Computed values

- Ta₄W₅ (space group P3̄m1): DFT-HSE06 volume 16.7 Å^3/atom